First-principles data

The (001) surface of Ta4N5 (space group I4/m) (4.3 Å film) was studied in PET-OMat-S (machine-learned potential), where its surface formation energy equals 1.2 J/m².

monoclinic In6TeSe2S3 (space group Cm) was studied in r2SCAN+D4, where its me* equals 0.15 m₀.

Neutral Si on the Ge site (Si_Ge) in orthorhombic ordered PtGe0.25Si0.75 (space group Pmc21) (32-atom host supercell) was studied in DFT-PBE, where its average outward relaxation of the first-neighbor shell around the defect equals -0.051 Å and its largest atomic shift in the host crystal equals 0.096 Å.

Within DFT (r2SCAN), a C dopant on a P site (C_P) (site 2 of 2) in orthorhombic ordered AlP0.75As0.25 (space group Amm2) (1 of 18 replaced) is found to have a lattice constant a of 3.878 Å, a unit-cell parameter b of 7.755 Å, a c-axis lattice parameter of 10.98 Å, a doped-site bond distance d_avg, averaged over the 4 nearest neighbours of 2.003 Å and an atomic volume change ΔΩ/Ω0 of -2.206 %.

the (110) zincblende SnC surface (space group F-43m) (5.4-Å-thick slab passivated with hydrogen) was studied in DFT-PBE, where its E_vac − E_VBM equals 4.7 eV.

Within EAM (force field), the (001) surface of W2Re (space group Fmmm) (13.2 Å film) is found to have a surface formation energy of 2.5 J/m².

the (010) monoclinic Li2TaSbN4 surface (space group C2/m) (7.7 Å thick film) was studied in DFT (LDA), where its avg. NN distance rNN equals 2.030 Å, its separation of the film's two opposite outermost atomic planes equals 6.234 Å and its shortest nearest-neighbor distance equals 1.936 Å.

A neutral S-site vacancy (V_S) (site 8 of 8) in trigonal NbW2MoS8 (space group P3m1) (36-atom host supercell) was studied in DFT (LDA) (remark: doubtful), where its DOS near EF (about ±0.4 eV) equals 0.242 states/eV per atom.

the (100) tetragonal ordered Hf0.5Ti0.5O2 surface (space group I-4m2) (3.9 Å thick film) was studied in DFT-PBE, where its avg. NN distance rNN equals 1.904 Å, its separation of the film's two opposite outermost atomic planes equals 3.262 Å and its shortest nearest-neighbor distance equals 1.790 Å.

A (110) film of RuIrSi2 (about 15 Å thick, with Pd for the outermost Ru) was studied in DFT (r2SCAN), where its electron work function equals 4.9 eV.

monoclinic ordered Hf2Zr0.5Ti0.5N2 (space group Pm) was studied in PET-MAD-S 1.6 (machine-learned potential), where its E_form equals -1.6 eV per atom.

A Sr dopant on a La site (Sr_La) in tetragonal LaNbO4 (space group I41/a) (1 of 4 replaced) was studied in DFT (r2SCAN), where its lattice constant a equals 5.419 Å, its c-axis lattice parameter equals 11.62 Å, its doped-site bond distance d_avg, averaged over the 8 nearest neighbours equals 2.568 Å and its atomic volume change ΔΩ/Ω0 equals 0.742 %.

Within MACE-MPA-0 (machine-learned potential), rhombohedral ScAl2BiO6 (space group R3) is found to have a V/N of 11 A^3/atom.

Within PBE0@PBE, the (100) tetragonal BaClBr surface (space group P4/nmm) (12.3 Å thick film) is found to have an E_vac − E_VBM of 8.6 eV.

Within SCAN, a neutral O vacancy (next to 2 Co) in Sr2Co2O5 (space group P4/mmm) (36-atom cell, from the pure elements) (remark: doubtful: it includes the strain energy of another functional's geometry) is found to have a defect formation enthalpy ΔHf of 2.8 eV.

Within PBEsol+D3, neutral Ga on the In site (Ga_In) in rhombohedral ordered In0.5GaAl0.5O3 (space group R3) (supercell size: 40 atoms, reference: pure elements) (remark: doubtful: it includes the strain energy of another functional's geometry) is found to have a defect formation enthalpy ΔHf of -0.8 eV.